Calculated properties

thermally driven ALD of molybdenum on Mo(110) with [Mo(η5-C5H5)(CO)2(NO)] in the first half-cycle and NH3 in the second, doses: 10 Pa for 2 s then 100 Pa for 10 s, with 5 s purges | a mean-field microkinetic model on rev-vdW-DF2 (worse than guessing on published processes) (remark: this model missed its lab check; the model has no sink for the precursor's carbon, so any that stays limits growth; no growth of Mo, with solid C favoured; that may be false, as this functional puts deposition too far uphill) | net Mo growth per cycle (100 °C) 0.00 atoms/nm² | net Mo growth per cycle (200 °C) 0.00 atoms/nm² | net Mo growth per cycle (300 °C) 0.00 atoms/nm²